DFT results

A neutral Te vacancy in Ba3Ca2As2Te2 (R-3m) (Te-rich) was studied in r2SCAN+rVV10, where its formation energy equals 4.39 eV. Within r2SCAN+rVV10, a neutral In vacancy in InAlSb2 (P-4m2) (In-rich) is found to have a formation energy of 2.81 eV. V_Ni⁰ in Sc3NiPd2 (P4/mmm) (Ni-rich limit) was studied in r2SCAN meta-GGA, where its formation energy equals 1.18 eV. A neutral La vacancy in LiLa4Au2As8 (P1) (La-rich) was studied in r2SCAN meta-GGA, where its formation energy equals 5.77 eV.